{"formula": "amorphous InGaZnO₄ generated with a cooling rate of 3 K/ps", "case": "O atom (neighbours Ga at 1.85 Å (which has 5 O), Zn at 1.92 Å (4 O), In at 2.22 Å (6 O)), no defects, quench #5, broadening = 1 eV, energy calibrated to expt. ZnO peak", "xc": "r²SCAN with half a core hole", "remark": "such values missed their lab check; a learned potential made the glass", "O K-edge absorption threshold (taken at a cross-section of 0.25 Mb) [eV]": 531.99, "spectral centroid Ec of the oxygen K-edge absorption in the range 528 to 548 eV [eV]": 538.54, "location of the 1st of 3 maxima in the O K-edge absorption cross-section [eV]": 534.3, "O K-edge absorption peak energy (2nd of 3 peaks) [eV]": 536.8, "O K-edge XANES peak position (peak 3 of 3) [eV]": 544.1}
{"formula": "amorphous indium gallium zinc oxide with an atomic ratio of In:Ga:Zn = 3:2:1", "case": "O atom (neighbours Ga at 1.84 Å (which has 4 O), In at 2.04 Å (6 O), In at 2.28 Å (6 O)), no defects, quench #1, broadening = 1 eV, energy calibrated to expt. ZnO peak", "xc": "LAK with a full core hole on r²SCAN geometries", "remark": "such values missed their lab check; a learned potential made the glass", "O K-edge absorption threshold (taken at a cross-section of 0.25 Mb) [eV]": 531.64, "spectral centroid Ec of the oxygen K-edge absorption in the range 528 to 548 eV [eV]": 538.16, "location of the 1st of 2 maxima in the O K-edge absorption cross-section [eV]": 534.3, "O K-edge absorption peak energy (2nd of 2 peaks) [eV]": 537.9}
{"formula": "amorphous In-Zn oxide (In:Zn = 5:1)", "case": "O atom (neighbours Zn at 2.02 Å (which has 5 O), In at 2.14 Å (6 O), In at 2.24 Å (5 O), In at 2.29 Å (5 O)), defect-free, quenched sample 4, 1 eV broadening, energy scale calibrated to ZnO's measured peak", "xc": "LAK with a full core hole on r²SCAN geometries", "remark": "such values missed their lab check; a learned potential made the glass", "O K-edge absorption threshold (taken at a cross-section of 0.25 Mb) [eV]": 531.57, "spectral centroid Ec of the oxygen K-edge absorption in the range 528 to 548 eV [eV]": 538.10, "location of the 1st of 3 maxima in the O K-edge absorption cross-section [eV]": 533.3, "O K-edge absorption peak energy (2nd of 3 peaks) [eV]": 537.5, "O K-edge XANES peak position (peak 3 of 3) [eV]": 542.0}
{"formula": "indium gallium oxide (amorphous, 1 In per 5 Ga)", "case": "O atom (of a hydroxyl; neighbours Ga at 1.87 Å (which has 4 O), In at 2.19 Å (5 O); H at 0.999 Å; 1.0 Å from the defect) at interstitial H (charge +1; as a hydroxyl; nearest metals Ga at 2.4 Å, In at 2.6 Å, Ga at 2.7 Å, Ga at 2.9 Å and Ga at 3.0 Å), broadened by 1 eV, energy scale aligned to the experimental peak of ZnO", "xc": "LAK with a full core hole on r²SCAN geometries", "remark": "such values missed their lab check; a learned potential made the glass", "O K-edge absorption threshold (taken at a cross-section of 0.25 Mb) [eV]": 533.64, "spectral centroid Ec of the oxygen K-edge absorption in the range 528 to 548 eV [eV]": 539.56, "O K-edge NEXAFS peak energy (sole peak) [eV]": 539.1}
{"formula": "amorphous indium gallium zinc oxide with an atomic ratio of In:Ga:Zn = 1:4:1", "case": "O atom (of a hydroxyl; neighbours Ga at 1.93 Å (which has 4 O), In at 2.21 Å (5 O); H at 0.974 Å; 0.97 Å from the defect) at interstitial H (charge +1; as a hydroxyl; nearest metals Ga at 2.4 Å, Ga at 2.6 Å, In at 2.6 Å, Zn at 2.8 Å and In at 3.3 Å), broadened by 1 eV, energy scale aligned to the experimental peak of ZnO", "xc": "r²SCAN with a full core hole", "remark": "such values missed their lab check; a learned potential made the glass; includes a lasting rearrangement of the glass", "O K-edge absorption threshold (taken at a cross-section of 0.25 Mb) [eV]": 533.65, "spectral centroid Ec of the oxygen K-edge absorption in the range 528 to 548 eV [eV]": 539.31, "location of the 1st of 2 maxima in the O K-edge absorption cross-section [eV]": 535.8, "O K-edge absorption peak energy (2nd of 2 peaks) [eV]": 545.8}